With scalar-relativistic MP2, we obtain for an isolated pair of neutral Ru and Te atoms (lowest electronic state found, relative to the separate atoms) (remark: not checked against measurements) a pair interaction energy at an interatomic distance of 1 Å of 260.7 eV, a pair interaction energy at an interatomic distance of 1.1 Å of 170.1 eV, a pair interaction energy at an interatomic distance of 1.2 Å of 109.9 eV, a pair interaction energy at an interatomic distance of 1.3 Å of 70.26 eV, a pair interaction energy at an interatomic distance of 1.4 Å of 43.80 eV and a pair interaction energy at an interatomic distance of 1.5 Å of 26.32 eV. Calculations on the gas-phase dissociation InMe2(OiPr)⁻ → InMe2 + OiPr⁻ with ωB97M-V//ωB97X-D3(BJ) (remark: not checked against measurements) yield a dissociation energy D_0 of 2.26 eV. With r2SCAN+rVV10, we obtain for the reaction SnH3* + H* → SnH2* + H2(g) (elimination from an adsorbed fragment; the group's H leaves with the other site's H) at neighbouring atoms of two dimers in one row (Ge-SnH3 and Ge-H) on otherwise hydrogen-covered silicon (001)-(2×1) surface (2.36 nm² cell) (remark: not checked against measurements; its electronic state is in doubt; the path's product lies well above the lowest) a reaction energy to the adsorbed products, before desorption of 1.69 eV and an energy cost of desorbing the gaseous product from the surface of 0.03 eV. With r2SCAN+rVV10, we obtain for polar orthorhombic (Pca21) Hf0.5Zr0.5O2 with Al on 6.25% of the cation sites and compensating vacancies on 1.56% of the O sites ((001) film at -2% biaxial strain, one quasi-random Hf15Zr15Al2O63 cell, single domain, axis 1 the long one and 3 along the polarization as counted from fluorite) a clamped-ion term e33^(0) of 0.61 C/m2, a piezoelectric tensor component e33, internal-displacement contribution of -1.24 C/m2 and a clamped-ion elastic stiffness constant c33 of 469 GPa.